Relaxed structures from a DFT study of these cases:
- the reaction Sr* + en(g) → Sr(en)* (en = ethylenediamine) at a top Sr atom (originally bonded to 7 F) on SrF2(111)
- the reaction Sr(en)* + 2 F* → Sr vacancy + SrF2(en)(g) (en = ethylenediamine) at a top Sr atom (originally bonded to 7 F) on SrF2(111)
- the reaction Sr* + 2 F* → Sr vacancy + SrF2(g) at a top Sr atom (originally bonded to 7 F) on SrF2(111)
- the reaction Sr* + 2 F* + en(g) → Sr vacancy + SrF2(en)(g) (en = ethylenediamine) at a top Sr atom (originally bonded to 7 F) on SrF2(111)
- the etch reaction SrF2(s) + en(g) → SrF2(en)(g) (en = ethylenediamine) of bulk SrF2 (Fm-3m)
- a top Sr atom (originally bonded to 7 F) carrying 1 en (en = ethylenediamine) on SrF2(111)

They can include metastable forms and reference structures, such as a clean host or a free molecule. Learned potentials proposed many of the starting structures, and made any amorphous part.

A slab (C2F54H8N2Sr27), relaxed in r2SCAN+rVV10 with the first 18 atoms held:
93
Lattice="12.2258 0 0 6.1129 10.5879 0 0 0 27.5" pbc="T T F"
F 2.039 3.528 6.001
F 6.114 3.528 6.001
F 10.19 3.528 6
F 4.077 7.057 6.001
F 8.152 7.057 6.001
F 12.227 7.057 6.001
F 6.114 10.587 6.001
F 10.19 10.587 6
F 14.265 10.586 6.001
Sr 4.076 2.352 6.808
Sr 8.152 2.352 6.808
Sr 12.227 2.352 6.808
Sr 6.114 5.881 6.809
Sr 10.189 5.881 6.808
Sr 14.265 5.881 6.808
Sr 8.152 9.41 6.808
Sr 12.227 9.41 6.808
Sr 16.302 9.41 6.809
F 2.039 1.175 7.647
F 4.075 4.706 7.644
F 6.113 8.233 7.647
F 6.114 1.174 7.651
F 10.188 1.176 7.663
F 8.154 4.705 7.656
F 12.227 4.704 7.656
F 10.19 8.233 7.65
F 14.266 8.235 7.656
F 4.075 2.352 9.28
F 8.153 2.351 9.288
F 12.224 2.351 9.288
F 6.116 5.88 9.283
F 10.193 5.879 9.287
F 14.258 5.885 9.286
F 8.151 9.409 9.279
F 12.23 9.409 9.283
F 16.302 9.415 9.289
Sr 2.041 1.175 10.118
Sr 6.117 1.169 10.127
Sr 4.068 4.707 10.106
Sr 8.164 4.7 10.139
Sr 12.22 4.7 10.14
Sr 6.116 8.232 10.116
Sr 10.192 8.233 10.125
Sr 14.265 8.245 10.137
Sr 10.183 1.182 10.155
F 8.15 0.004 10.991
F 2.035 3.526 10.968
F 6.106 3.531 10.95
F 10.195 3.523 11.001
F 4.074 7.059 10.962
F 8.156 7.061 10.966
F 12.233 7.06 10.983
F 6.115 10.586 10.967
F 10.187 10.58 10.962
F 2.06 1.164 12.589
F 6.083 1.156 12.598
F 4.055 4.713 12.579
F 8.155 4.724 12.613
F 12.232 4.711 12.628
F 6.121 8.224 12.59
F 10.194 8.24 12.604
F 14.274 8.25 12.632
F 10.19 1.158 12.664
Sr 2.04 3.525 13.439
Sr 6.074 3.547 13.396
Sr 4.081 7.044 13.425
Sr 8.157 7.056 13.439
Sr 6.14 10.577 13.422
Sr 10.19 10.582 13.445
Sr 8.131 0.018 13.507
Sr 10.215 3.537 13.541
Sr 12.23 7.061 13.453
F 8.038 2.383 14.14
F 12.292 2.314 14.236
F 4.069 2.358 14.262
F 6.104 5.88 14.261
F 10.193 5.923 14.28
F 14.275 5.885 14.275
F 16.373 9.349 14.308
F 8.155 9.405 14.27
F 12.214 9.396 14.313
H 8.878 2.519 15.782
H 15.49 9.887 15.933
H 11.037 1.202 16.155
N 9.74 2.837 16.229
N 14.836 10.546 16.357
H 14.06 10.005 16.722
C 10.383 1.695 16.884
H 9.48 3.53 16.921
C 9.409 0.667 17.448
H 11.038 2.062 17.677
H 8.658 1.181 18.055
H 16.066 10.57 18.114

A slab (C2F54H8N2Sr27), relaxed in r2SCAN+rVV10 with the first 18 atoms held:
93
Lattice="12.2258 0 0 6.1129 10.5879 0 0 0 27.5" pbc="T T F"
F 2.039 3.528 6.001
F 6.114 3.528 6.001
F 10.19 3.528 6
F 4.077 7.057 6.001
F 8.152 7.057 6.001
F 12.227 7.057 6.001
F 6.114 10.587 6.001
F 10.19 10.587 6
F 14.265 10.586 6.001
Sr 4.076 2.352 6.808
Sr 8.152 2.352 6.808
Sr 12.227 2.352 6.808
Sr 6.114 5.881 6.809
Sr 10.189 5.881 6.808
Sr 14.265 5.881 6.808
Sr 8.152 9.41 6.808
Sr 12.227 9.41 6.808
Sr 16.302 9.41 6.809
F 6.113 8.234 7.644
F 10.19 8.234 7.647
F 14.263 8.231 7.645
F 2.04 1.177 7.651
F 6.113 1.176 7.655
F 10.191 1.176 7.65
F 4.078 4.705 7.66
F 8.152 4.704 7.66
F 12.226 4.705 7.655
F 4.079 2.357 9.288
F 8.15 2.353 9.286
F 12.23 2.356 9.284
F 6.115 5.879 9.287
F 10.187 5.881 9.288
F 14.265 5.872 9.289
F 8.153 9.412 9.278
F 12.225 9.412 9.284
F 16.299 9.409 9.28
Sr 2.042 1.18 10.125
Sr 6.112 1.188 10.14
Sr 10.192 1.182 10.126
Sr 4.09 4.698 10.148
Sr 12.221 4.7 10.137
Sr 6.11 8.237 10.112
Sr 10.19 8.237 10.117
Sr 14.259 8.224 10.111
Sr 8.148 4.698 10.15
F 0.012 0.001 10.955
F 4.07 0 10.97
F 2.041 3.533 10.988
F 6.123 3.531 11.013
F 10.184 3.531 10.975
F 12.218 7.05 10.974
F 4.074 7.057 10.964
F 8.149 7.064 10.96
F 14.266 10.578 10.95
F 2.04 1.182 12.605
F 6.09 1.164 12.611
F 10.231 1.157 12.592
F 4.089 4.703 12.641
F 12.221 4.693 12.634
F 10.188 8.248 12.595
F 14.247 8.207 12.584
F 6.103 8.259 12.58
F 8.149 4.732 12.654
Sr 4.08 0.009 13.447
Sr 8.142 7.101 13.412
Sr 12.209 7.051 13.445
Sr 16.285 7.067 13.429
Sr 14.263 10.548 13.396
Sr 6.119 10.587 13.432
Sr 2.052 3.527 13.458
Sr 10.182 3.519 13.491
Sr 6.15 3.528 13.562
F 8.174 2.237 14.116
F 4.068 2.346 14.305
F 12.265 2.32 14.341
F 10.151 5.933 14.298
F 14.252 5.884 14.282
F 6.086 5.998 14.265
F 8.15 9.422 14.271
F 12.226 9.394 14.266
F 16.298 9.408 14.267
H 8.235 4.773 15.487
N 7.459 4.392 16.024
H 10.924 2.658 16.172
H 6.839 5.177 16.192
N 10.171 3.336 16.256
H 8.601 1.99 16.434
H 10.566 4.141 16.733
C 9.045 2.791 17.027
C 7.998 3.861 17.278
H 7.18 3.419 17.851
H 8.445 4.646 17.91
H 9.355 2.38 17.997

A slab (C2F54H8N2Sr27), relaxed in r2SCAN+rVV10 with the first 18 atoms held:
93
Lattice="12.2258 0 0 6.1129 10.5879 0 0 0 27.5" pbc="T T F"
F 2.039 3.528 6.001
F 6.114 3.528 6.001
F 10.19 3.528 6
F 4.077 7.057 6.001
F 8.152 7.057 6.001
F 12.227 7.057 6.001
F 6.114 10.587 6.001
F 10.19 10.587 6
F 14.265 10.586 6.001
Sr 4.076 2.352 6.808
Sr 8.152 2.352 6.808
Sr 12.227 2.352 6.808
Sr 6.114 5.881 6.809
Sr 10.189 5.881 6.808
Sr 14.265 5.881 6.808
Sr 8.152 9.41 6.808
Sr 12.227 9.41 6.808
Sr 16.302 9.41 6.809
F 2.039 1.174 7.65
F 6.114 1.176 7.645
F 4.078 4.706 7.646
F 10.189 8.233 7.649
F 14.265 8.233 7.647
F 10.19 1.176 7.664
F 8.152 4.703 7.657
F 12.226 4.705 7.654
F 6.112 8.235 7.656
F 4.076 2.353 9.279
F 8.155 2.351 9.289
F 12.225 2.352 9.287
F 6.12 5.884 9.286
F 10.186 5.878 9.288
F 14.263 5.881 9.283
F 8.149 9.407 9.283
F 12.227 9.41 9.278
F 16.302 9.414 9.29
Sr 2.036 1.171 10.125
Sr 6.11 1.175 10.115
Sr 4.082 4.709 10.112
Sr 8.16 4.698 10.142
Sr 12.216 4.701 10.138
Sr 6.113 8.243 10.136
Sr 10.188 8.232 10.123
Sr 14.263 8.232 10.117
Sr 10.195 1.182 10.157
F 0.003 0.004 10.982
F 2.045 3.53 10.954
F 6.114 3.528 10.966
F 10.188 3.521 11.005
F 4.078 7.062 10.969
F 8.145 7.057 10.981
F 12.225 7.064 10.966
F 10.191 10.579 10.958
F 14.26 10.586 10.965
F 2.077 1.155 12.595
F 6.088 1.166 12.583
F 4.09 4.72 12.586
F 8.148 4.702 12.63
F 12.226 4.736 12.608
F 6.104 8.249 12.633
F 10.188 8.235 12.599
F 14.258 8.228 12.593
F 10.177 1.153 12.674
Sr 2.065 3.545 13.405
Sr 6.104 3.528 13.435
Sr 8.152 7.053 13.448
Sr 12.222 7.056 13.445
Sr 16.296 7.056 13.437
Sr 10.191 10.58 13.441
Sr 14.227 10.574 13.418
Sr 0.04 0.015 13.496
Sr 10.189 3.538 13.541
F 12.31 2.385 14.113
F 8.06 2.307 14.255
F 4.079 2.356 14.265
F 6.103 5.887 14.279
F 10.185 5.916 14.285
F 14.275 5.885 14.266
F 8.184 9.379 14.308
F 12.22 9.406 14.275
F 16.224 9.379 14.336
H 10.281 1.468 15.41
H 17.203 9.875 16.049
N 10.256 2.257 16.051
N 18.032 10.414 16.288
H 12.272 2.511 16.441
H 9.369 2.185 16.538
H 6.544 9.751 16.49
C 11.392 2.14 16.967
C 11.681 0.717 17.436
H 11.211 2.787 17.829
H 10.855 0.355 18.062
H 12.576 0.733 18.063

A slab (C2F54H8N2Sr27), relaxed in r2SCAN+rVV10 with the first 18 atoms held:
93
Lattice="12.2258 0 0 6.1129 10.5879 0 0 0 27.5" pbc="T T F"
F 2.039 3.528 6.001
F 6.114 3.528 6.001
F 10.19 3.528 6
F 4.077 7.057 6.001
F 8.152 7.057 6.001
F 12.227 7.057 6.001
F 6.114 10.587 6.001
F 10.19 10.587 6
F 14.265 10.586 6.001
Sr 4.076 2.352 6.808
Sr 8.152 2.352 6.808
Sr 12.227 2.352 6.808
Sr 6.114 5.881 6.809
Sr 10.189 5.881 6.808
Sr 14.265 5.881 6.808
Sr 8.152 9.41 6.808
Sr 12.227 9.41 6.808
Sr 16.302 9.41 6.809
F 6.113 1.175 7.65
F 6.113 8.234 7.65
F 10.189 8.235 7.649
F 14.265 8.233 7.649
F 2.04 1.175 7.65
F 10.189 1.177 7.656
F 4.076 4.705 7.651
F 8.153 4.704 7.658
F 12.226 4.704 7.657
F 4.077 2.354 9.284
F 8.149 2.352 9.285
F 12.229 2.351 9.286
F 6.116 5.879 9.286
F 10.189 5.883 9.286
F 14.263 5.879 9.286
F 8.15 9.409 9.283
F 12.228 9.41 9.282
F 16.303 9.414 9.285
Sr 2.039 1.175 10.125
Sr 6.113 1.176 10.125
Sr 10.19 1.186 10.139
Sr 4.076 4.705 10.126
Sr 8.16 4.7 10.142
Sr 12.218 4.699 10.141
Sr 6.112 8.234 10.122
Sr 10.188 8.235 10.123
Sr 14.268 8.235 10.119
F 0.001 -0.001 10.972
F 8.153 0.001 10.97
F 2.037 3.528 10.975
F 6.116 3.531 10.977
F 10.188 3.528 10.982
F 4.077 7.058 10.969
F 8.149 7.057 10.973
F 12.23 7.059 10.967
F 10.188 10.587 10.965
F 2.047 1.167 12.599
F 6.1 1.169 12.595
F 10.196 1.178 12.627
F 4.073 4.707 12.604
F 8.158 4.709 12.64
F 12.221 4.701 12.631
F 6.111 8.237 12.602
F 10.186 8.245 12.595
F 14.273 8.236 12.596
Sr 2.041 3.525 13.445
Sr 6.106 3.524 13.444
Sr 8.14 7.067 13.438
Sr 12.242 7.071 13.428
Sr 16.299 7.06 13.443
Sr 6.118 10.584 13.443
Sr 10.189 10.585 13.444
Sr 14.263 10.585 13.439
Sr 10.187 3.521 13.54
F 8.099 2.31 14.252
F 12.285 2.314 14.29
F 4.075 2.351 14.264
F 6.099 5.895 14.257
F 14.265 5.885 14.263
F 10.213 5.967 14.268
F 8.151 9.404 14.277
F 12.229 9.41 14.255
F 16.304 9.409 14.269
H 7.886 4.576 15.637
H 9.499 6.191 16.085
N 10.324 3.57 16.265
H 10.911 2.772 16.483
H 10.865 4.39 16.525
C 8.208 4.721 16.679
H 8.567 2.621 16.859
N 8.905 5.99 16.886
H 8.253 6.754 16.999
C 9.094 3.553 17.072
H 7.308 4.706 17.298
H 9.302 3.607 18.148

A molecule (C2F2H8N2Sr), relaxed in r2SCAN+rVV10:
15
C2F2H8N2Sr
Sr -0.361 -0.473 -2.227
F 0.427 -2.264 -1.179
F -1.277 0.017 -4.121
N 0.978 1.121 -0.466
C 0.945 0.315 0.777
C -0.477 0.12 1.272
N -1.274 -0.646 0.307
H 0.596 2.043 -0.275
H 1.946 1.281 -0.726
H 1.377 -0.662 0.544
H 1.533 0.773 1.579
H -0.952 1.096 1.423
H -0.422 -0.363 2.256
H -0.832 -1.561 0.165
H -2.208 -0.797 0.669

A molecule (C2F2H8N2Sr), relaxed in r2SCAN+rVV10:
15
C2F2H8N2Sr
Sr 0.741 2.137 -0.421
F 0.543 4.086 0.483
F 2.378 0.953 -1.318
N 1.127 -0.187 0.863
C 0.283 -1.2 0.213
C -1.175 -0.773 0.17
N -1.353 0.37 -0.753
H 2.018 -0.127 0.369
H 1.295 -0.42 1.832
H 0.352 -2.177 0.703
H 0.65 -1.332 -0.809
H -1.489 -0.45 1.165
H -1.8 -1.629 -0.112
H -1.269 0.026 -1.706
H -2.301 0.723 -0.676
